{"formula": "ordered WS₁.₅Se₀.₅", "case": "sheet, +4% in-plane biaxial strain", "xc": "PW91", "hole effective mass (harmonic mean over directions) [m_0]": 1.347}
{"formula": "YInGa₄Al₂N₈", "sg": "Pm, monoclinic", "case": "+2.4% uniaxial deformation along [100], cell otherwise fixed", "xc": "GLLB-SC", "hole effective mass (harmonic mean over directions) [m_0]": 0.923}
{"formula": "Sr₂ScNbO₆", "sg": "P4/mmm, tetragonal", "xc": "PBE", "calculated E_gap [eV]": 0.86}
{"formula": "InTe", "case": "sheet", "xc": "LDA", "remark": "without LO-TO splitting", "top zone-centre optical mode [cm^-1]": 212}
{"formula": "Mg₂ZnO₃", "sg": "P3̄m1, trigonal", "xc": "HSE06@PBE", "calculated minimum direct band gap [eV]": 5.392}
{"formula": "BaTeF₆", "sg": "Fdd2, orthorhombic", "case": "-2% [010] uniaxial strain", "xc": "HSE06@PBE", "calculated minimum direct band gap [eV]": 7.149}
{"formula": "lime (CaO)", "case": "(001)-plane biaxial strain: +3%", "xc": "PBEsol+D4", "low-frequency dielectric constant": 19.6, "measured": "unstrained CaO (Fm-3m): static permittivity = 11.8 (283 K, at 2 MHz)"}
{"formula": "BaIn₂SbP", "sg": "P6₃mc, hexagonal", "xc": "PBE+D3", "calculated E_gap [eV]": 0.42}
{"formula": "ordered Cd₀.₅Zn₀.₅S", "sg": "P4̄m2, tetragonal", "xc": "LDA", "minimum optical phonon frequency ω_min at the Γ point (imaginary modes negative) [cm^-1]": 68.94}
{"formula": "LiAgGa2Si2", "sg": "P-3m1", "case": "at 3 GPa", "xc": "PBE", "density of electronic states g(E) within roughly 0.2 eV on either side of the Fermi level [states/eV per atom]": 0.210}
{"formula": "Sc₂AlP₃", "sg": "P6̄m2, hexagonal", "case": "P = 10 GPa", "xc": "LDA", "density of electronic states g(E) within roughly 0.2 eV on either side of the Fermi level [states/eV per atom]": 0.196}
{"formula": "HfTa2C3", "sg": "P2/m", "xc": "PBEsol", "formation energy [eV per atom]": -0.82}
{"formula": "Fe₂Co₂PtNi", "sg": "Amm2, orthorhombic", "xc": "revPBE", "density of electronic states g(E) within roughly 0.2 eV on either side of the Fermi level [states/eV per atom]": 0.819, "spin polarization near the Fermi level [%]": -59.25, "maximum site-projected spin moment [Bohr magnetons]": 2.822}
{"formula": "IrMn₃F₁₂", "sg": "Im3̄m, cubic", "xc": "PBE+U", "lattice constant a [Å]": 8.000}
{"formula": "Co₇GeSi", "sg": "P3m1, trigonal", "case": "P = 9 GPa", "xc": "PBE", "volume strain ε_V [%]": -4.009}
{"formula": "MgCoO₂", "sg": "R3̄m, rhombohedral", "xc": "PBE", "remark": "doubtful: it includes the strain energy of another functional's geometry", "formation energy [eV per atom]": -1.60}